compound; symmetry; case; method; remark; result
tetragonal Ta2RuNiSn2; I-42d; (110) facet, 8.6 Å thick film; DFT (PBEsol); -; E_surf 2.20 J m-2
trigonal Co2Ni3Cu; P-3m1; -; r2SCAN meta-GGA; -; volume per atom 10.7 Å^3/atom
tetragonal CrFe2Ni5; I4/mmm; -; r2SCAN meta-GGA; doubtful: it relaxed to a cell whose proportions differ from the given one's by over 8%; "electronic DOS in a window of about ±0.4 eV centered on the Fermi energy 0.787 states/eV per atom; spin polarization near the Fermi level -21.40 %; Hill shear modulus 81.35 GPa; Hill-averaged Young's modulus 211.6 GPa; C11 299.1 GPa; C12 58.37 GPa"
orthorhombic TiCuB; Cmcm; (001) facet, 4.5 Å thick film; DFT (PBEsol); -; E_surf 3.05 J m-2
orthorhombic ZnTa2SO5; Amm2; short dopant–dopant distance; HSE06 hybrid DFT; -; shortest S–S distance 2.960 angstrom
monoclinic LaBiO4; C2/c; -; DFT-LDA; doubtful: it includes the strain energy of another functional's geometry; formation energy -2.10 eV/atom
monoclinic ZrTi7C4; Pm; neutral point defect V_C (site 3 of 3), supercell size: 36 atoms; r2SCAN+D3(BJ)-ATM; -; electronic DOS in a window of about ±0.4 eV centered on the Fermi energy 0.688 states/eV per atom
rhombohedral La2CuSi; R3m; (11-20) facet, 6.3 Å thick film; PET-OMAD-S (machine-learned potential); -; E_surf 0.98 J m-2